Relaxed structures from a DFT study of a Si dangling bond (backed by two Si and one O) near the interface of HfO2 on Si(001)

They can include metastable forms and reference structures, such as a clean host or a free molecule. Learned potentials proposed many of the starting structures, and made any amorphous part.

A reaction's end (H4Hf39O90Si104, charge +1, net moment 1 μB), relaxed in r2SCAN:
237
Lattice="10.8885 0 0 0 10.8885 0 -0.3885 -0.5417 31.6355" pbc="T T T"
O 1.325 9.332 0.157
O 1.202 4.134 0.262
Si 7.643 8.362 0.372
Si 0.163 10.468 0.405
Si 5.361 10.692 0.42
Si 2.414 3.057 0.527
Si 10.879 5.173 0.648
Si 7.45 3.162 0.72
Si 5.831 4.955 0.721
Si 2.392 8.201 0.672
Si 1.246 1.298 1.667
Si 9.328 9.457 1.683
Si 6.543 1.317 1.825
Si 9.311 4.002 1.908
Si 3.979 4.083 1.919
Si 6.703 6.775 1.885
Si 3.932 9.477 1.864
Si 1.15 6.728 1.96
Si 8.017 -0.04 3.095
Si 10.733 2.582 3.129
Si 2.558 -0.005 3.159
Si 5.287 8.103 3.212
Si 10.632 8.13 3.186
Si 5.225 2.634 3.265
Si 2.593 5.421 3.26
Si 8.061 5.448 3.276
Si 9.362 1.28 4.521
Si 1.196 3.993 4.513
Si 6.637 4.039 4.55
Si 1.163 9.501 4.499
Si 6.67 9.494 4.51
Si 3.883 1.291 4.609
Si 3.92 6.783 4.606
Si 9.39 6.78 4.637
Si 5.296 -0.067 5.9
Si 10.706 -0.061 5.901
Si 2.532 2.67 5.93
Si 8.011 2.665 5.883
Si 5.279 5.39 5.926
Si 10.765 5.375 5.909
Si 2.524 8.146 5.898
Si 7.993 8.144 5.923
Si 9.374 4.026 7.244
Si 1.169 1.305 7.264
Si 6.648 1.305 7.263
Si 3.913 4.028 7.283
Si 1.21 6.75 7.282
Si 6.639 6.769 7.264
Si 3.913 9.477 7.252
Si 9.36 9.478 7.289
Si 7.997 -0.052 8.645
Si 2.553 -0.049 8.597
Si 5.281 2.659 8.63
Si 10.716 2.674 8.619
Si 8.018 5.402 8.586
Si 5.258 8.107 8.615
Si 10.718 8.106 8.635
Si 2.572 5.395 8.65
Si 6.662 4.055 9.944
Si 3.892 1.295 9.979
Si 9.369 1.321 9.985
Si 1.197 4.018 9.989
Si 9.358 6.733 9.99
Si 3.936 6.753 10.011
Si 1.215 9.477 9.968
Si 6.607 9.462 9.984
Si 5.23 -0.074 11.341
Si -0.132 -0.035 11.319
Si 8.022 2.72 11.308
Si 5.309 5.371 11.342
Si 10.747 5.39 11.347
Si 2.564 8.125 11.343
Si 7.951 8.069 11.329
Si 2.541 2.646 11.361
Si 6.597 1.378 12.584
Si 9.354 9.467 12.573
Si 3.927 4.018 12.682
Si 9.412 4.022 12.717
Si 1.232 6.751 12.699
Si 1.198 1.294 12.769
Si 6.625 6.705 12.764
Si 3.888 9.457 12.762
Si 7.981 0.007 13.808
Si 10.683 8.124 13.948
Si 5.23 2.62 14.059
Si -0.123 2.7 14.139
Si 2.618 5.373 14.059
Si 8.083 5.378 14.098
Si 5.241 8.069 14.116
Si 2.543 -0.064 14.165
Si 6.683 9.562 15.167
Si 9.266 1.282 15.287
Si 6.811 3.817 15.334
Si 9.463 6.754 15.42
Si 1.11 9.407 15.414
Si 3.951 1.268 15.546
Si 1.288 4.071 15.496
Si 3.842 6.763 15.561
H 6.114 4.88 16.308
Si 8.099 8.316 16.473
Si 10.336 10.575 16.567
Si 5.53 -0.045 16.744
Si 0.325 5.841 16.721
Si 1.943 7.618 16.657
Si 7.719 2.223 16.793
Si 2.879 2.925 16.845
Si 4.865 5.39 17.221
O 9.183 9.465 17.205
O 6.625 1.086 17.3
O 6.969 7.633 17.383
O 4.022 4.007 17.458
O 10.598 0.419 18.016
O 4.981 9.891 17.968
H 2.206 8.024 18.055
O 2.331 2.297 18.239
O -0.021 5.404 18.231
O 5.55 5.848 18.588
Hf 5.96 8.052 19.094
Hf 9.241 10.251 19.318
O 7.721 9.014 19.422
Hf 0.999 1.423 19.476
O 1.665 10.312 19.549
O 3.882 7.927 19.611
Hf 3.66 10.03 19.728
O 10.567 2.854 19.78
O 8.092 0.928 19.871
O 8.566 6.157 19.854
O 4.368 1.077 19.952
O 5.997 3.064 20.032
Hf 10.109 4.873 19.991
Hf 3.985 3.176 20.303
O 10.119 8.758 20.31
O 2.513 4.569 20.496
Hf 6.845 4.966 20.526
O 5.49 9.721 20.625
O 8.519 3.794 20.707
O 10.487 0.395 20.788
Hf 6.273 0.856 20.804
O 6.523 7.145 20.773
O 2.106 1.991 21.073
O 4.833 5.074 21.127
Hf 3.337 6.635 21.172
Hf 8.393 7.877 21.19
Hf 9.211 2.017 21.408
O 0.362 5.303 21.547
Hf 0.858 9.599 21.496
O 1.526 7.667 21.599
O 2.95 10.088 21.648
O 7.615 9.946 21.892
O 7.303 1.944 22.2
O 4.08 2.876 22.297
Hf 1.659 3.835 22.303
O 9.145 6.372 22.419
O 4.42 7.688 22.358
O 6.924 4.942 22.545
O -0.217 2.847 22.563
O 5.241 0.456 22.665
Hf 3.195 0.869 22.786
Hf 5.701 9.128 22.795
O 10.184 8.763 22.853
O 3.031 5.451 22.957
Hf 0.166 6.79 23.017
O 1.084 -0.212 23.267
Hf 5.023 4.556 23.282
O 7.435 7.999 23.252
O 9.238 0.796 23.398
O 2.042 2.288 23.693
Hf 8.627 9.789 23.738
Hf 7.859 6.043 24.047
Hf 0.214 1.506 24.109
Hf 6.781 1.51 24.122
O 0.861 5.064 24.072
O 1.637 7.756 24.36
O 3.302 -0.236 24.519
O 6.003 3.274 24.453
O 5.749 6.03 24.532
O 6.693 10.377 24.455
O 9.938 6.685 24.849
O 4.978 8.62 24.774
Hf 2.616 6.021 24.976
O 3.682 4.276 25.115
O 8.557 4.45 25.231
Hf 1.66 9.595 25.301
O 5.126 1.354 25.604
O 0.264 2.888 25.557
O 8.889 9.646 25.718
O 0.728 0.422 25.807
O 8.01 1.538 25.77
Hf 10.526 4.828 25.789
O 7.663 7.084 25.856
Hf 4.783 10.297 25.931
Hf 5.685 7.284 26.124
Hf 4.4 3.02 26.432
O 3.669 6.864 26.502
O 1.418 5.69 26.569
Hf 9.421 7.797 26.595
O 0.362 8.728 26.754
O 3.056 9.513 26.811
Hf 7.809 3.312 26.861
O 5.955 4.221 26.913
O 6.237 9.221 27.068
Hf 8.023 -0.113 27.327
Hf 0.492 1.851 27.38
O 2.522 2.721 27.354
O 9.786 3.406 27.37
O 9.899 6.016 27.525
O 9.828 0.525 27.882
O 4.502 0.343 27.96
O 7.096 1.716 28.019
Hf 2.358 6.702 28.149
O 6.136 6.754 28.124
O 8.905 8.927 28.229
O 1.443 0.247 28.565
O 3.694 5.31 28.687
Hf -0.059 9.748 28.709
O 4.749 2.971 28.768
O 7.84 4.338 28.757
Hf 3.131 9.957 28.846
Hf 5.877 4.913 28.897
Hf 10.106 4.649 29.034
O 1.647 8.494 29.026
O 0.546 3.002 29.104
O 6.944 -0.423 29.208
Hf 2.522 3.645 29.167
O 1.217 5.396 29.198
O 4.373 8.438 29.232
Hf 6.363 8.499 29.196
Hf 5.649 1.187 29.295
O 7.492 7.344 30.48
O 10.211 10.254 30.53
O 4.421 -0.046 30.644
O 2.796 2.422 30.732
O 5.355 4.863 30.806
H 7.266 2.288 30.872
O 9.777 5.127 30.927
H 2.655 6.984 31.15
O 6.088 9.001 31.563

A reaction's end (H4Hf39O90Si104, charge +1, net moment 1 μB), relaxed in r2SCAN:
237
Lattice="10.8885 0 0 0 10.8885 0 -0.3885 -0.5417 31.6355" pbc="T T T"
O 1.339 9.353 0.157
O 1.203 4.15 0.271
Si 7.648 8.38 0.378
Si 0.167 10.48 0.4
Si 5.37 10.71 0.425
Si 2.414 3.071 0.535
Si 10.877 5.188 0.647
Si 7.458 3.177 0.725
Si 5.838 4.969 0.719
Si 2.401 8.219 0.676
Si 1.245 1.313 1.671
Si 9.335 9.474 1.689
Si 6.548 1.337 1.833
Si 9.314 4.022 1.917
Si 3.985 4.102 1.92
Si 6.706 6.792 1.888
Si 3.938 9.498 1.87
Si 1.151 6.747 1.959
Si 8.025 -0.019 3.1
Si 10.737 2.602 3.135
Si 2.563 0.015 3.163
Si 5.293 8.123 3.217
Si 10.64 8.152 3.191
Si 5.23 2.656 3.272
Si 2.598 5.443 3.26
Si 8.064 5.47 3.284
Si 9.367 1.303 4.53
Si 1.202 4.016 4.516
Si 1.169 9.524 4.507
Si 6.677 9.516 4.514
Si 3.886 1.314 4.614
Si 6.641 4.063 4.559
Si 3.924 6.805 4.611
Si 9.395 6.804 4.642
Si 5.302 -0.043 5.905
Si 10.713 -0.036 5.91
Si 2.537 2.695 5.936
Si 8.017 2.69 5.891
Si 5.284 5.416 5.935
Si 10.772 5.401 5.913
Si 2.532 8.171 5.906
Si 8 8.17 5.929
Si 9.382 4.053 7.25
Si 1.177 1.332 7.274
Si 6.651 1.332 7.27
Si 3.916 4.054 7.292
Si 1.216 6.776 7.289
Si 6.646 6.798 7.272
Si 3.921 9.503 7.261
Si 9.364 9.506 7.298
Si 2.561 -0.021 8.608
Si 5.282 2.682 8.64
Si 10.725 2.705 8.628
Si 8.026 5.431 8.592
Si 5.269 8.137 8.626
Si 10.726 8.135 8.643
Si 8.005 -0.019 8.653
Si 2.578 5.424 8.66
Si 6.668 4.082 9.945
Si 3.895 1.322 10
Si 9.379 1.355 9.994
Si 1.207 4.045 10.003
Si 3.946 6.783 10.019
Si 9.367 6.761 9.998
Si 1.222 9.507 9.977
Si 6.611 9.504 9.995
Si -0.12 0.002 11.327
Si 8.018 2.748 11.314
Si 5.308 5.384 11.346
Si 7.971 8.116 11.328
Si 2.577 8.158 11.35
Si 5.237 -0.038 11.369
Si 2.547 2.675 11.385
Si -0.124 5.428 11.36
Si 6.607 1.415 12.613
Si 9.366 9.514 12.585
Si 3.935 4.042 12.711
Si 9.428 4.029 12.721
Si 1.261 6.78 12.713
Si 6.595 6.769 12.744
Si 1.197 1.326 12.797
Si 3.89 9.488 12.783
Si 7.99 0.043 13.829
Si -0.148 8.196 13.939
Si 8.237 5.601 13.961
Si 5.253 2.657 14.09
Si 2.645 5.413 14.089
Si 5.217 8.08 14.142
Si 2.558 -0.023 14.194
Si -0.13 2.724 14.182
H 7.564 4.706 15.207
Si 6.676 9.578 15.15
Si 9.239 1.321 15.333
Si 9.543 6.843 15.429
Si 1.306 4.093 15.504
Si 1.146 9.437 15.454
Si 3.972 1.304 15.584
Si 3.919 6.718 15.631
Si 6.393 3.797 15.806
Si 8.098 8.344 16.454
Si 10.33 10.593 16.582
Si 0.368 5.861 16.735
Si 2.001 7.626 16.674
Si 5.524 -0.082 16.765
Si 7.687 2.174 16.921
Si 2.864 2.946 16.892
Si 5.047 5.212 17.167
O 9.174 9.478 17.2
O 6.978 7.616 17.334
O 6.66 0.96 17.399
O 3.929 4.034 17.608
O 4.943 9.821 17.944
O 10.573 0.411 18.041
H 2.203 8.047 18.076
O 2.276 2.251 18.231
O -0.027 5.413 18.228
O 5.674 5.769 18.558
Hf 5.956 7.989 19.055
Hf 9.212 10.226 19.329
O 7.702 8.975 19.396
Hf 0.978 1.387 19.492
O 3.889 7.875 19.597
O 1.65 10.276 19.555
Hf 3.653 9.988 19.724
O 10.559 2.835 19.788
O 8.559 6.138 19.845
O 8.078 0.911 19.876
O 4.334 1.049 19.913
O 5.974 3.017 20.017
Hf 10.099 4.852 19.984
Hf 3.95 3.158 20.266
O 10.101 8.733 20.311
O 2.479 4.543 20.499
Hf 6.825 4.944 20.479
O 5.481 9.706 20.61
O 8.499 3.772 20.681
O 10.467 0.369 20.801
Hf 6.242 0.863 20.78
O 6.506 7.12 20.758
O 2.095 1.965 21.076
O 4.811 5.045 21.085
Hf 3.326 6.606 21.16
Hf 8.373 7.846 21.182
Hf 9.194 2.001 21.404
O 0.338 5.278 21.548
Hf 0.846 9.57 21.494
O 1.514 7.639 21.59
O 2.943 10.061 21.646
O 7.623 9.903 21.873
O 7.287 1.93 22.187
O 4.071 2.854 22.273
Hf 1.645 3.811 22.302
O 4.41 7.664 22.345
O 9.131 6.351 22.417
O 6.901 4.935 22.515
O 5.231 0.439 22.644
O -0.233 2.825 22.565
Hf 3.187 0.852 22.773
Hf 5.69 9.106 22.769
O 3.028 5.423 22.949
O 10.181 8.739 22.859
Hf 0.153 6.767 23.013
O 7.416 7.972 23.246
O 1.072 -0.238 23.267
Hf 5.017 4.526 23.257
O 9.214 0.778 23.399
O 2.031 2.263 23.689
Hf 8.616 9.762 23.725
Hf 7.838 6.015 24.032
Hf 0.202 1.481 24.104
Hf 6.781 1.49 24.108
O 0.856 5.042 24.067
O 6.005 3.257 24.432
O 1.632 7.731 24.354
O 6.68 10.356 24.434
O 3.294 -0.255 24.51
O 5.73 6.003 24.522
O 9.93 6.662 24.845
O 4.968 8.599 24.762
Hf 2.614 5.995 24.964
O 3.671 4.244 25.106
O 8.547 4.427 25.219
Hf 1.653 9.574 25.289
O 5.121 1.338 25.588
O 0.252 2.865 25.551
O 8.875 9.624 25.709
O 0.721 0.401 25.805
O 8.001 1.518 25.766
Hf 10.515 4.807 25.78
O 7.651 7.056 25.847
Hf 4.781 10.279 25.912
Hf 5.674 7.263 26.11
Hf 4.386 2.995 26.427
O 3.659 6.84 26.496
O 1.409 5.663 26.557
Hf 9.409 7.777 26.584
O 0.353 8.705 26.748
O 3.054 9.49 26.801
Hf 7.796 3.296 26.851
O 5.939 4.201 26.904
O 6.232 9.207 27.055
Hf 8.014 -0.126 27.316
Hf 0.482 1.832 27.375
O 2.509 2.702 27.353
O 9.773 3.387 27.364
O 9.89 5.996 27.517
O 4.493 0.335 27.946
O 9.821 0.503 27.876
O 7.09 1.707 28.012
Hf 2.334 6.678 28.131
O 6.123 6.742 28.119
O 8.895 8.906 28.223
O 1.436 0.227 28.56
O 7.828 4.329 28.748
O 3.677 5.299 28.689
Hf -0.067 9.728 28.701
O 4.736 2.96 28.768
Hf 3.127 9.938 28.825
Hf 5.861 4.9 28.887
Hf 10.087 4.631 29.028
O 1.646 8.472 29.015
O 0.531 2.984 29.101
O 6.94 -0.432 29.196
Hf 2.507 3.631 29.164
O 1.199 5.378 29.19
Hf 6.373 8.489 29.185
Hf 5.638 1.175 29.283
O 4.39 8.453 29.251
O 7.498 7.356 30.489
O 10.207 10.247 30.524
O 4.431 -0.028 30.652
O 2.788 2.427 30.739
O 5.362 4.868 30.803
H 7.28 2.298 30.882
O 9.771 5.124 30.922
H 2.665 6.999 31.156
O 6.099 9.02 31.578

A reaction's end (H4Hf39O90Si104, charge +1, net moment 1 μB), relaxed in r2SCAN:
237
Lattice="10.8885 0 0 0 10.8885 0 -0.3885 -0.5417 31.6355" pbc="T T T"
O 1.334 9.349 0.16
O 1.195 4.146 0.277
Si 7.645 8.383 0.377
Si 0.164 10.478 0.394
Si 5.37 10.716 0.423
Si 2.411 3.072 0.533
Si 10.871 5.188 0.644
Si 7.455 3.178 0.725
Si 5.835 4.971 0.714
Si 2.399 8.217 0.676
Si 1.24 1.312 1.667
Si 9.332 9.476 1.688
Si 6.545 1.34 1.837
Si 9.307 4.025 1.919
Si 3.981 4.103 1.918
Si 6.701 6.793 1.887
Si 3.935 9.5 1.867
Si 1.146 6.746 1.958
Si 8.02 -0.02 3.103
Si 10.732 2.6 3.135
Si 2.556 0.014 3.164
Si 5.287 8.123 3.217
Si 10.633 8.15 3.192
Si 5.224 2.658 3.275
Si 2.592 5.441 3.261
Si 8.055 5.47 3.288
Si 9.361 1.302 4.53
Si 1.196 4.014 4.517
Si 1.162 9.522 4.507
Si 6.67 9.515 4.516
Si 3.879 1.314 4.614
Si 6.633 4.063 4.564
Si 3.917 6.804 4.61
Si 9.388 6.803 4.643
Si 5.295 -0.043 5.91
Si 10.704 -0.039 5.917
Si 2.529 2.694 5.944
Si 8.01 2.687 5.899
Si 5.273 5.416 5.945
Si 10.763 5.397 5.92
Si 2.522 8.168 5.912
Si 7.991 8.168 5.937
Si 1.167 1.331 7.277
Si 6.644 1.329 7.276
Si 3.904 4.054 7.3
Si 9.373 4.05 7.255
Si 1.206 6.772 7.293
Si 6.637 6.795 7.278
Si 3.913 9.5 7.261
Si 9.355 9.503 7.304
Si 2.553 -0.024 8.615
Si 10.715 2.701 8.643
Si 8.016 5.426 8.609
Si 5.257 8.136 8.638
Si 7.991 -0.026 8.672
Si 5.278 2.687 8.652
Si 2.559 5.418 8.682
Si 10.714 8.128 8.658
Si 3.887 1.324 9.996
Si 9.365 1.353 10.004
Si 1.181 4.045 10.025
Si 6.658 4.082 9.965
Si 3.936 6.777 10.026
Si 9.356 6.755 10.012
Si 1.213 9.502 9.978
Si 6.602 9.49 10.011
Si -0.13 -0.007 11.337
Si 8.018 2.751 11.345
Si 5.226 -0.036 11.38
Si 2.545 2.676 11.396
Si 5.306 5.399 11.376
Si 10.721 5.41 11.406
Si 7.945 8.089 11.361
Si 2.562 8.151 11.364
Si 6.58 1.428 12.618
Si 9.358 9.492 12.581
Si 3.94 4.033 12.718
Si 1.244 6.768 12.718
Si 1.194 1.323 12.788
Si 9.364 4.06 12.789
Si 6.626 6.728 12.801
Si 3.88 9.486 12.781
Si 7.989 0.044 13.82
Si 10.691 8.149 13.965
Si 5.277 2.697 14.139
Si 2.647 5.413 14.101
Si 5.216 8.083 14.144
Si 2.541 -0.033 14.196
Si -0.13 2.724 14.17
Si 7.993 5.369 14.212
Si 6.671 9.597 15.145
Si 9.238 1.325 15.307
Si 9.465 6.767 15.408
Si 1.12 9.419 15.435
Si 3.962 1.307 15.55
Si 1.302 4.093 15.507
Si 6.596 4.024 15.611
Si 3.921 6.726 15.639
Si 8.103 8.347 16.45
Si 10.323 10.603 16.568
Si 0.336 5.87 16.73
Si 1.987 7.623 16.669
Si 5.549 -0.014 16.761
Si 7.683 2.296 16.803
Si 2.903 2.962 16.893
Si 5.14 5.206 17.114
O 9.171 9.487 17.192
O 6.634 1.108 17.322
O 6.96 7.65 17.32
O 4.021 4.021 17.548
O 10.582 0.424 18.025
H 8.38 2.838 17.994
O 4.991 9.891 17.953
H 2.181 8.053 18.071
O -0.014 5.41 18.231
O 2.334 2.306 18.267
O 5.725 5.756 18.535
Hf 5.968 7.996 19.054
Hf 9.225 10.232 19.32
O 7.718 8.976 19.396
Hf 0.994 1.398 19.476
O 1.666 10.291 19.539
O 3.904 7.886 19.576
Hf 3.669 9.999 19.712
O 10.571 2.838 19.783
O 8.574 6.144 19.84
O 8.083 0.901 19.877
O 4.336 1.057 19.927
O 5.981 3.014 20.025
Hf 10.111 4.856 19.984
Hf 3.953 3.165 20.238
O 10.115 8.74 20.303
O 2.485 4.551 20.488
Hf 6.833 4.948 20.459
O 5.492 9.713 20.611
O 8.508 3.775 20.675
O 10.483 0.376 20.787
Hf 6.249 0.88 20.778
O 6.519 7.122 20.752
O 2.093 1.967 21.072
O 4.818 5.053 21.064
Hf 3.334 6.612 21.144
Hf 8.387 7.848 21.175
Hf 9.207 2.004 21.395
O 0.352 5.28 21.547
Hf 0.857 9.576 21.483
O 1.523 7.645 21.58
O 2.951 10.067 21.635
O 7.629 9.902 21.876
O 7.303 1.936 22.184
O 4.062 2.869 22.256
Hf 1.661 3.812 22.294
O 4.421 7.668 22.328
O 9.142 6.35 22.411
O 6.906 4.941 22.502
O 5.242 0.453 22.642
O -0.222 2.827 22.56
Hf 3.197 0.86 22.758
O 10.188 8.74 22.85
Hf 5.701 9.11 22.759
O 3.038 5.433 22.937
Hf 0.164 6.769 23.005
Hf 5.024 4.53 23.238
O 7.424 7.969 23.242
O 1.079 -0.241 23.262
O 9.226 0.775 23.393
O 2.041 2.261 23.686
Hf 8.624 9.762 23.718
Hf 7.844 6.014 24.021
Hf 0.211 1.482 24.096
Hf 6.786 1.492 24.1
O 0.867 5.043 24.062
O 1.64 7.733 24.346
O 6.006 3.258 24.417
O 6.683 10.357 24.432
O 3.303 -0.255 24.499
O 5.733 6.002 24.514
O 9.938 6.662 24.838
O 4.974 8.595 24.753
Hf 2.623 5.996 24.954
O 3.673 4.244 25.094
O 8.553 4.425 25.212
Hf 1.662 9.577 25.275
O 0.257 2.864 25.545
O 5.127 1.34 25.582
O 8.879 9.623 25.705
O 0.729 0.401 25.799
O 8.004 1.518 25.762
Hf 10.521 4.807 25.771
O 7.656 7.052 25.842
Hf 4.791 10.278 25.898
Hf 5.68 7.261 26.1
Hf 4.387 2.996 26.413
O 1.415 5.662 26.549
O 3.665 6.838 26.491
Hf 9.414 7.776 26.575
O 0.359 8.706 26.742
Hf 7.801 3.296 26.843
O 3.063 9.488 26.791
O 5.941 4.197 26.898
O 6.24 9.206 27.048
Hf 8.019 -0.127 27.308
O 2.514 2.701 27.345
Hf 0.486 1.831 27.366
O 9.777 3.385 27.358
O 9.897 5.995 27.511
O 4.501 0.333 27.937
O 9.827 0.5 27.869
O 7.098 1.707 28.009
Hf 2.333 6.674 28.12
O 6.126 6.74 28.112
O 8.9 8.902 28.217
O 1.441 0.225 28.555
O 7.83 4.329 28.742
O 3.679 5.299 28.683
Hf -0.062 9.725 28.691
O 4.738 2.96 28.767
Hf 3.133 9.936 28.808
Hf 5.863 4.898 28.879
Hf 10.091 4.629 29.02
O 1.654 8.469 29.009
O 0.536 2.982 29.096
O 6.947 -0.433 29.191
Hf 2.511 3.63 29.155
O 1.202 5.375 29.186
Hf 6.383 8.488 29.173
Hf 5.643 1.173 29.274
O 4.403 8.463 29.255
O 7.499 7.359 30.49
O 10.21 10.242 30.518
O 4.439 -0.017 30.653
O 2.786 2.433 30.739
O 5.364 4.869 30.799
H 7.286 2.297 30.885
O 9.769 5.12 30.917
H 2.659 6.996 31.156
O 6.102 9.026 31.587

A reaction's end (H4Hf39O90Si104, charge +1, net moment 1 μB), relaxed in r2SCAN:
237
Lattice="10.8885 0 0 0 10.8885 0 -0.3885 -0.5417 31.6355" pbc="T T T"
O 1.335 9.352 0.158
O 1.198 4.148 0.273
Si 7.644 8.38 0.379
Si 0.164 10.48 0.4
Si 5.366 10.709 0.424
Si 2.411 3.072 0.537
Si 10.873 5.188 0.648
Si 7.453 3.178 0.726
Si 5.834 4.972 0.718
Si 2.398 8.219 0.678
Si 1.24 1.313 1.672
Si 9.331 9.476 1.688
Si 6.542 1.337 1.833
Si 9.309 4.023 1.919
Si 3.981 4.104 1.921
Si 6.702 6.793 1.89
Si 3.934 9.499 1.871
Si 1.146 6.747 1.96
Si 8.019 -0.019 3.099
Si 10.732 2.603 3.137
Si 2.557 0.015 3.165
Si 5.288 8.124 3.219
Si 10.634 8.152 3.192
Si 5.225 2.657 3.273
Si 2.594 5.444 3.261
Si 8.058 5.47 3.287
Si 9.359 1.303 4.529
Si 1.198 4.017 4.518
Si 1.163 9.523 4.509
Si 6.672 9.517 4.516
Si 3.881 1.315 4.616
Si 6.634 4.063 4.564
Si 3.918 6.806 4.613
Si 9.39 6.804 4.644
Si 5.297 -0.042 5.906
Si 10.704 -0.036 5.91
Si 2.533 2.697 5.938
Si 8.011 2.687 5.894
Si 5.276 5.417 5.94
Si 10.767 5.4 5.916
Si 2.525 8.171 5.909
Si 7.993 8.169 5.931
Si 1.168 1.334 7.271
Si 6.644 1.331 7.276
Si 3.907 4.057 7.299
Si 9.376 4.052 7.251
Si 1.211 6.775 7.294
Si 6.638 6.798 7.276
Si 3.917 9.503 7.262
Si 9.357 9.505 7.301
Si 2.554 -0.016 8.599
Si 5.283 2.693 8.643
Si 10.719 2.704 8.631
Si 8.021 5.429 8.593
Si 5.259 8.136 8.632
Si 10.719 8.134 8.646
Si 7.99 -0.03 8.659
Si 2.567 5.424 8.674
Si 3.889 1.327 9.987
Si 9.364 1.352 9.987
Si 1.185 4.049 10.019
Si 6.665 4.093 9.959
Si 3.942 6.779 10.03
Si 9.356 6.762 9.999
Si 1.224 9.507 9.97
Si 6.603 9.49 10.011
Si -0.139 -0.01 11.307
Si 8.017 2.744 11.317
Si 7.944 8.079 11.347
Si 5.22 -0.033 11.361
Si 2.561 2.694 11.379
Si 5.319 5.404 11.372
Si 10.734 5.429 11.379
Si 2.572 8.161 11.352
Si 6.559 1.449 12.601
Si 9.371 9.473 12.562
Si 3.958 4.042 12.726
Si 1.248 6.788 12.712
Si 1.218 1.292 12.754
Si 9.338 4.089 12.753
Si 6.631 6.729 12.817
Si 3.893 9.487 12.784
Si 7.949 0.013 13.723
Si 0.075 2.927 13.996
Si 10.688 8.143 13.961
Si 2.695 5.472 14.069
Si 2.545 -0.035 14.184
Si 5.281 2.692 14.15
Si 8.001 5.362 14.225
Si 5.24 8.105 14.155
H 10.085 2.244 15.214
Si 6.707 9.614 15.194
Si 8.983 1.105 15.449
Si 9.47 6.759 15.416
Si 1.128 9.417 15.419
Si 3.947 1.297 15.549
Si 1.386 4.172 15.519
Si 6.596 4.03 15.639
Si 3.942 6.755 15.658
Si 8.111 8.31 16.467
Si 10.335 10.517 16.611
Si 0.342 5.895 16.736
Si 1.997 7.639 16.674
Si 5.484 -0.033 16.773
Si 7.569 2.282 16.93
Si 2.916 2.951 16.887
Si 5.134 5.211 17.123
O 6.942 7.633 17.321
O 9.218 9.393 17.251
O 6.471 1.14 17.428
O 4.025 4.013 17.552
O 4.934 9.845 17.943
O 10.581 0.399 18.033
H 2.178 8.086 18.072
O 2.304 2.302 18.244
O -0.007 5.405 18.227
O 5.713 5.753 18.55
Hf 5.956 7.987 19.058
Hf 9.218 10.218 19.346
O 7.707 8.969 19.396
Hf 0.992 1.395 19.481
O 3.895 7.875 19.59
O 1.656 10.285 19.552
Hf 3.658 9.989 19.724
O 10.563 2.831 19.773
O 8.571 6.139 19.843
O 8.076 0.908 19.86
O 4.323 1.052 19.923
O 5.977 3.009 20.026
Hf 10.108 4.851 19.98
Hf 3.949 3.163 20.254
O 10.107 8.729 20.327
O 2.482 4.55 20.494
Hf 6.83 4.944 20.464
O 5.49 9.711 20.606
O 8.504 3.771 20.669
O 10.476 0.373 20.795
Hf 6.241 0.88 20.77
O 6.511 7.114 20.755
O 2.09 1.97 21.071
O 4.816 5.046 21.074
Hf 3.331 6.608 21.157
Hf 8.375 7.84 21.186
Hf 9.201 2.002 21.394
O 0.343 5.278 21.547
Hf 0.854 9.573 21.498
O 1.521 7.642 21.589
O 2.947 10.061 21.647
O 7.643 9.893 21.867
O 7.299 1.927 22.179
O 4.063 2.862 22.264
Hf 1.653 3.814 22.3
O 4.419 7.667 22.338
O 9.139 6.352 22.42
O 6.907 4.94 22.506
O 5.238 0.447 22.637
O -0.229 2.825 22.558
Hf 3.192 0.856 22.768
Hf 5.698 9.111 22.764
O 3.035 5.428 22.945
O 10.197 8.742 22.873
Hf 0.162 6.767 23.014
Hf 5.024 4.528 23.248
O 7.42 7.969 23.245
O 1.079 -0.233 23.264
O 9.218 0.777 23.399
O 2.035 2.265 23.686
Hf 8.624 9.76 23.724
Hf 7.843 6.012 24.03
Hf 0.205 1.484 24.101
Hf 6.792 1.49 24.103
O 0.863 5.042 24.065
O 6.011 3.255 24.415
O 1.642 7.731 24.354
O 6.684 10.356 24.425
O 3.3 -0.25 24.506
O 5.733 6.001 24.519
O 9.936 6.66 24.845
O 4.972 8.6 24.757
Hf 2.622 5.993 24.963
O 3.677 4.241 25.102
O 8.552 4.424 25.218
Hf 1.658 9.575 25.286
O 0.256 2.865 25.549
O 5.132 1.339 25.588
O 8.874 9.623 25.71
O 0.725 0.401 25.801
O 8.004 1.516 25.766
Hf 10.52 4.807 25.779
O 7.656 7.054 25.845
Hf 4.786 10.28 25.907
Hf 5.679 7.265 26.106
Hf 4.387 2.992 26.425
O 3.666 6.839 26.495
O 1.416 5.663 26.555
Hf 9.413 7.776 26.582
O 0.356 8.707 26.744
O 3.059 9.492 26.797
Hf 7.801 3.294 26.851
O 5.943 4.194 26.901
O 6.236 9.207 27.052
Hf 8.018 -0.128 27.317
Hf 0.485 1.831 27.372
O 2.513 2.7 27.352
O 9.779 3.387 27.363
O 9.896 5.996 27.516
O 4.498 0.334 27.943
O 9.826 0.502 27.874
O 7.096 1.705 28.015
Hf 2.339 6.677 28.13
O 6.127 6.74 28.115
O 8.9 8.904 28.223
O 1.44 0.226 28.558
O 7.831 4.328 28.746
O 3.681 5.297 28.685
Hf -0.063 9.727 28.701
O 4.739 2.958 28.769
Hf 3.131 9.938 28.822
Hf 5.864 4.897 28.884
Hf 10.093 4.631 29.027
O 1.65 8.472 29.013
O 0.536 2.983 29.1
O 6.942 -0.436 29.195
Hf 2.511 3.63 29.163
O 1.204 5.377 29.19
O 4.39 8.45 29.246
Hf 6.374 8.486 29.182
Hf 5.642 1.173 29.282
O 7.496 7.356 30.49
O 10.209 10.248 30.523
O 4.43 -0.03 30.649
O 2.787 2.429 30.742
O 5.364 4.87 30.801
H 7.276 2.299 30.883
O 9.771 5.123 30.92
H 2.662 6.997 31.16
O 6.095 9.019 31.58
